* NbAl3 (space group I4/mmm), Bi migration by the vacancy mechanism, on Al's site, paired with a vacancy of Al: DFT (r2SCAN) (remark: this method missed its lab check) activation energy for diffusion with a frozen-in vacancy concentration 0.31 eV
* amorphous mixed oxide of indium, gallium and zinc in the atomic proportions 5:1:3, O atom (bonded to 3 In and 1 Zn at 2.00 to 2.22 Å), quenched, defect-free, sample ID 6: r²SCAN with semicore states (remark: such values missed their lab check; a learned potential made the glass) ¹⁷O quadrupole coupling constant (C_Q) 4.60 MHz
* β-silicon nitride, germanium-for-silicon substitution complexed with a germanium-for-silicon substitution, charge -1, spin 1/2, about C1 symmetry, nucleus: Ge with 4 N at 1.81 to 1.83 Å, part of the defect, 3.2 Å from the atom with the most spin: hybrid DFT (HSE06) (remark: this charge is never the stable one) ⁷³Ge NQCC (eQV_zz/h) 20.5 MHz, η 0.65, net spin within the atom's Voronoi cell 0.002 electrons, atomic p spin population ρp (PAW sphere) 0.001 electrons
* H2 adsorbed on Rh(211) precovered with 2.2 (EtCp) per nm², 1.78 nm² cell: r²SCAN+rVV10//rev-vdW-DF2 (remark: the same calculation in rev-vdW-DF2 missed its lab check on clean surfaces; it may split as it lands; the search may have missed a lower arrangement of the layer; the slab's lower magnetic state isn't used; the clean surface's cell may differ in width; it binds differently on the clean surface) weakening of adsorption relative to the clean surface (positive if weaker) 0.63 eV
* low-cristobalite SiO2(101) (single-silanol coverage: 4.9 nm⁻²), band of the Si-O stretch of O bonded to Mo and Si (mixed with the Mo-O stretch of O bonded to Mo and Si; rock of CH3 bonded to C; one mode per cell) at the reacting site after the step O-MoCl4* + AlEt3 → O-MoEtCl3* + AlEt2Cl (earlier: MoCl5 binds at O-H and loses Cl as HCl), A_cell = 1.6 nm²: r²SCAN+rVV10 (remark: not checked against measurements; the product may have lower forms) IR intensity per cell with the field normal to the surface 160 km/mol
* gallium nitride, zinc-for-gallium substitution complexed with a gallium vacancy defect, overall spin moment 0 μB when the defect charge is 0, 1 μB when it is -1, metastable arrangement when it is -1: DD-r²SCAN + one-dimensional multiphonon theory with HSE06 coupling (remark: the same atoms are lower as another defect; such values missed their lab check badly, and real capture can be far faster) electron capture cross section by direct multiphonon emission at 300 K for the defect in charge state 0 7.2e-16 cm²
* ligand-exchange pathway from WOF4 + SiH(CH3)3 to WH(O)F3 + SiF(CH3)3 in the gas phase: PBE0-D3(BJ)//ωB97X-D3(BJ) (remark: not checked against measurements) ΔrH(298 K) -18.0 kJ mol⁻¹
* gas-phase dissociative electron attachment e⁻ + SiMe3(hfac) → SiMe3⁻ + hfac, hfac: hexafluoroacetylacetonato: B2GP-PLYP-D3(BJ)//ωB97X-D3(BJ) (remark: not checked against measurements) 0 K thermochemical limit for the reaction 3.98 eV
* pristine Ag(111), ordered monolayer of the phosphonic acid C12H27O3P (R-PO(OH)2 → RPO3H* + ½ H2, R = dodecyl): BEEF-vdW on rev-vdW-DF2 geometries (remark: this kind of calculation missed its lab check) energetically most favorable coverage on a per-molecule basis (out of 3.47, 3.97 and 4.63) 3.97 molecules/nm²
* amorphous In-Ga mixed oxide with a molar In-to-Ga ratio of 1:1, In atom (bonded to 4 O; to 5 O without the defect; 2.38 Å from the defect) at an O vacancy (charge +2; the missing O was bonded to 3 In and 1 Ga; nearest metals In at 2.4 Å, In at 2.4 Å, Ga at 2.5 Å, In at 2.6 Å and Ga at 3.1 Å): LAK on r²SCAN geometries (remark: such values missed their lab check, which had only other elements; a learned potential made the glass; includes a lasting rearrangement of the glass) ¹¹⁵In NMR quadrupolar coupling parameter C_Q 262 MHz
* a bilayer of GaSe-type GaInS2 (S-Ga-In-S from the bottom) on GaSe-type GaInS2 (S-In-Ga-S from the bottom) in AbbA AbbA stacking, sites lettered from the bottom, anions in capitals: DFT (LDA) (remark: not checked against measurements) ΔE vs. AbbA BccB stacking 66.95 meV per unit cell, vertical separation between the closest atomic planes of neighboring layers 3.732 angstrom
* C (space group Fd-3m), Hg on C's site, charge -1, spin 1/2, about C3v symmetry, nucleus: C with 3 C at 1.49 Å and 1 Hg at 1.96 Å, with the most spin: r²SCAN on HSE06 geometries (remark: in a test radical the isotropic part was over 25% off the all-electron value) isotropic ¹³C hyperfine coupling constant 95.7 MHz, dipolar part of the ¹³C hyperfine interaction, (A∥ − A_iso)/2 54.1 MHz